Computed values

Compound & Space group & Method & B$_{0}$ [GPa] & measured \\
\hline
LuCoC & P42/mmc & PBEsol & 160 & - \\
orthorhombic BiO$_{6}$Rh$_{2}$ & Pnnm, orthorhombic & r2SCAN & 177 & - \\
YFeRhSi2 & P4/nmm & r2SCAN & 135 & - \\
tetragonal As$_{4}$GaLiSi$_{2}$ & I$\bar{4}$, tetragonal & r2SCAN & 65 & - \\
triclinic Br$_{2}$O$_{3}$ & P$\bar{1}$, triclinic & r2SCAN+rVV10 & 16 & - \\
tetragonal FeGeMn$_{2}$ & I$\bar{4}$m2, tetragonal & r2SCAN & 91 & - \\
triclinic MgSO$_{3}$·5H$_{2}$O & P$\bar{1}$, triclinic & r2SCAN+rVV10 & 31 & - \\
tetragonal InO$_{4}$V & I4$_{1}$/a, tetragonal & PBEsol & 159 & InO4V (CrVO4-type, Cmcm): bulk modulus = 69 GPa \\
cubic Na$_{7}$O$_{6}$V & P2$_{1}$3, cubic & r2SCAN & 51 & - \\
monoclinic As$_{3}$Ca$_{2}$Fe$_{2}$P & Pm, monoclinic & r2SCAN & 63 & - \\
tetragonal Mo$_{2}$O$_{7}$Y$_{2}$ & I4$_{1}$/a, tetragonal & r2SCAN+U & 195 & - \\
hexagonal Al$_{2}$O$_{3}$ & P6$_{1}$, hexagonal & r2SCAN & 90 & Al2O3 (corundum, R-3c): bulk modulus = 251 GPa \\